Calculations on (CH3)3CN adlayer on the Mo(321) surface (lateral cell area: 1.11 nm²) with rev-vdW-DF2 (remark: a forced packing, past saturation) yield a work function (5.4 per nm²) of 3.05 eV and a mean Bader charge per adsorbate (5.4 per nm²) of -0.93 e.

Calculations on initially bare Cu(111), after adsorbing 4.6 O per nm² (0.66 nm² cell) with rev-vdW-DF2//r²SCAN+rVV10 (remark: r2SCAN+rVV10 missed its lab check on level shifts) yield a work function of 5.89 eV and a change in work function from the unmodified surface of 0.83 eV.

With r²SCAN+rVV10, we obtain for an inhibitor layer of methanethiol (bound by MeSH → CH3S* + ½ H2) on Ru(0001) (clean surface) (surface cell area 1.57 nm², 0.6 molecules nm⁻²) a work function of 4.60 eV.